We ran HSE06 hybrid DFT on Co3MoTi4 [P4/mmm] and found that its DOS near EF (about ±0.4 eV) is 0.633 states/eV per atom.
We ran r2SCAN meta-GGA on a VIn2O5(001) slab [Cmcm] (15.4 Å slab) (remark: doubtful: the gap is so narrow that the bands may be crossed or inverted) and found that its calculated band-gap energy is 0.10 eV.
When a CuMgBa(100) slab [P4/nmm] (6.5 Å slab) is calculated with r2SCAN meta-GGA, the E_surf is 0.66 J/m².
We ran DFT (PBEsol) on GaPt5As [P4/mmm] and found that its DOS near EF (about ±0.4 eV) is 0.228 states/eV per atom.
We ran DFT (PBEsol) on Sn4Y3La [Cm] and found that its bulk modulus K is 69 GPa.
We ran HSE06 hybrid DFT on GaCuMn [P63/mmc] and found that its calculated band-gap energy is 0.00 eV.
We ran r2SCAN meta-GGA on an AlSc4YN6(100) slab [C2/m] (14.2 Å slab) and found that its ionisation energy is 3.15 eV.
We ran DFT (PBEsol) on a substitutional oxygen impurity at the nitrogen site (site 2 of 2) in Mo4N3 [Imm2] (11.1% O doping) and found that its DOS near EF (about ±0.4 eV) is 0.444 states/eV per atom.